Crystal; System; Theory; Remark; ν̃_harm of the band's lowest-wavenumber component [1/cm]; Harmonic frequency ω of the band's highest-frequency mode [1/cm]
α-cristobalite SiO2(101) with 4.9 single silanols per nm²; band of the umbrella of CH3 bonded to Ga (2 modes per cell) at the reacting site after the step O-H* + GaMe3 → O-GaMe2* + CH4, 1.6 nm² cell; r2SCAN+rVV10; "such values missed their lab check in r2SCAN+rVV10; the product may have lower forms"; 1226; 1231
clean 2×1-reconstructed Si(001) surface; band of the bend of SiH bonded to three Si (2 modes per cell) at the reacting site after the step PH3(g) → PH2* + H* (at the two atoms of one dimer (bare Si and bare Si)), 2.4 nm² cell; r2SCAN+rVV10; the product may have lower forms; 614; 623